Simulation summary

Compound, Symmetry, System, Functional, Remark, Result, measured
MgSiN2, R3m, "(0001) biaxial strain, ε = -1.5%", GGA-PBE, -, lowest optical phonon at the zone centre (negative if imaginary) 197.8 cm⁻¹, -
MnFe6Co, P4/mmm, -, TPSS, doubtful: it includes the strain energy of another functional's geometry, formation energy 0.01 eV/atom, -
Li7Au2N3, R-3m, -, LDA, -, formation energy -0.44 eV/atom, -
ordered Hf0.25Zr0.75N, P-3m1, "25% unlike-species pairs, P-3m1 ordering", PET-OMAD-S (machine-learned potential), -, volume 11.6 Å³/atom, -
ordered CdSe0.5Te0.5, P3m1, -, GGA-PBEsol, -, formation energy -0.45 eV/atom, -
ordered In0.2Al0.8N, R-3m, "(0001) biaxial strain, ε = -0.75%", AM05, -, volume 9.1 Å³/atom, -
AgFeNiAl, F-43m, -, GGA-PBE, -, density 7.480 g/cm³; mean distance to the nearest neighbour 2.620 Å; lattice constant a 6.050 Å; mean distance from the Ag site to its 8 nearest neighbours 2.620 Å, -
IrNi, R-3m, -, LDA, -, volume 12.2 Å³/atom, -
ordered KCl0.8I0.2, R-3m, at a pressure of 2 GPa, GGA-PBEsol, without LO-TO splitting, highest zone-center phonon frequency 211 cm-1, -
RuNiAl2, P4/mmm, -, vdW-DF-cx, -, formation energy -0.70 eV/atom, -
hexagonal close-packed La, -, "(0001)-plane biaxial strain: +3%, cell clamped out of plane", revPBE+SOC, -, computed band gap 0.00 eV, "unstrained La (fcc, Fm-3m): band gap = 0 eV (a metal, no gap)"
Ti2CN, P4/mmm, "(100) biaxial strain, ε = +1.5%", PET-OMat-S (machine-learned potential), -, volume 10.1 Å³/atom, -